We ran PBE0-D3(BJ)/SMD//B3LYP-D4 on the aqueous oxidation of the Si-Si bond of SiH2(NH2)-SiH3 (a cluster model of silicon-rich nitride) by peracetic acid (3 further explicit waters, etchant at 1 mol/L, multistep oxidation) (remark: this method missed its lab check) and found that its Gibbs free energy change for forming the intermediate adduct from the separated reactants at 25 °C is -15.4 kJ mol⁻¹, its free energy of the second TS referenced to infinitely separated reactants (2 Si–O bonds form, Si–Si and O–O break) at 25 °C is 14.3 kJ mol⁻¹ and its ΔG of the product complex vs. separated reactants (25 °C) is -528.6 kJ mol⁻¹.
When the aqueous oxidation of the Si-H bond of Si(OSiH3)2(SiH3)-H (a cluster model of silicon's native oxide) by H2O2 with HCl (3 further explicit waters, etchant at 1 mol/L, its parts already together, one-step oxidation) is calculated with ωB97M-V/C-PCM//B3LYP-D4 (remark: this method missed its lab check), the Gibbs free energy of association of the separated reactants into the reactant complex at 25 °C is 35.7 kJ mol⁻¹, the G(TS) − G(separated reactants) at 25 °C for the step that forms Si–O and H–O, breaks Si–H and O–O and transfers 2 H is 132.8 kJ mol⁻¹ and the ΔG of the product complex vs. separated reactants (25 °C) is -439.9 kJ mol⁻¹.
We ran PBEsol on Au at the Cu/TaN coincidence phase boundary, (111) plane of Cu against the N-terminated (0001) plane of WC-type TaN (one solute atom per 0.66 nm², with TaN strained -0.6% and -0.6% to fit a 4:3 surface-cell match at 30° rotation) (remark: the same calculation in r2SCAN missed its lab check; an idealized interface, with no sites tried inside the TaN; the fracture surfaces are metastable) and found that its ΔW_sep per solute atom (Rice-Wang), solute on the Cu fracture surface, negative for embrittlement is -0.54 eV.
We ran PBEsol on HSE06 geometries on the complex formed by a strontium substitutional on hafnium and a strontium substitutional on hafnium (Sr_Hf–Sr_Hf) in ordered Hf₀.₅Zr₀.₅O₂ (Pc) (polar orthorhombic phase, Hf and Zr in alternate (001) planes, charge -1, spin 1/2, about C1 symmetry, nucleus: Zr with 7 O at 2.02 to 2.29 Å, 3.99 Å from the atom with the most spin) (remark: this charge is never the stable one; the isotropic part is numerically unsure by about 3 MHz; the isotropic part lacks core polarization) and found that its isotropic component of the ⁹¹Zr hyperfine tensor is -13.9 MHz.